## WNbCN (Pm)
r2SCAN meta-GGA results
volume: 12 Å³/atom